AlCu₂O₃ (Pmmn) was studied in r2SCAN+U+rVV10, where its mass per unit volume equals 5.23 g cm⁻³ and its E_hull (compound itself excluded from the hull) equals 237 meV/atom. Rb3LiBr4 (C2/m) was studied in r2SCAN+rVV10, where its mass per unit volume equals 3.43 g cm⁻³, its E_hull (compound itself excluded from the hull) equals 15 meV/atom and its energy of cohesion equals 3.17 eV per atom. Within r²SCAN, Y5ZnSe4 (I4/m) is found to have a mass per unit volume of 5.64 g cm⁻³, an E_hull (compound itself excluded from the hull) of 0 meV/atom, an energy of cohesion of 4.95 eV per atom and a D(E_F) of 0.30 per eV per atom. In experiments on Ag3Sn (Cu3Ti type (oP8), Pmmn), the density is 9.93 g/cm³. Ag3Sn (Pm-3m) was studied in r2SCAN+rVV10, where its mass per unit volume equals 9.93 g cm⁻³, its E_hull (compound itself excluded from the hull) equals 25 meV/atom, its energy of cohesion equals 3.22 eV per atom and its D(E_F) equals 0.29 per eV per atom.